DFT results

[DFT-PBEsol] tetragonal CdKRbO2 (1 0 0) surface (#107), d_slab = 8.0 Å: surface energy = 0.3 J/m2
[DFT-PBEsol] Pd5V4, film with its surfaces parallel to the (001) planes, ca. 7 Å thick, outermost palladium exchanged for platinum: DOS near E_F (about ±0.2 eV) = 1.093 states/eV per atom, spin polarization near the Fermi level = 0.96 %, largest atomic spin magnetic moment = 0.360 μB
[DFT-r2SCAN] tetragonal RhTi2 (#139), vanadium atom occupying a titanium lattice site, sublattice concentration 1/18: ΔE_sub = 0.5 eV
[r2SCAN+SOC] PtAg (P4/nmm), (110) surface, 7.9 Å film: workfunction = 4.8 eV
[DFT-HSE06] orthorhombic NbLaSr2N4 (#31), neutral nitrogen vacancy (site 1 of 3), 32-atom supercell (remark: doubtful: differences from other cells or methods may come from unequal k-meshes, smearings or other settings): largest atomic spin magnetic moment = 0.041 μB
[DFT-HSE06] rhombohedral KFrCl2 (11-20) surface (#166), d_slab = 7.0 Å: theoretical E_g = 4.9 eV
[DFT (LDA)] triclinic AlIn2As2Sb (#1), neutral indium vacancy (site 2 of 4), 24-site supercell, all Δμ = 0 relative to the elemental phases (remark: doubtful: it includes the strain energy of another functional's geometry): E_f = 2.7 eV
[DFT (LDA)] monoclinic ordered GeSe0.5Te0.5 (#11), 2D sheet, 2-layer: conduction band minimum below the vacuum level = 4.1 eV